DFT (r2SCAN) predicts that CuMn3Sn2S8 (No. 160) has an average volume per atom of 20 Å³/atom.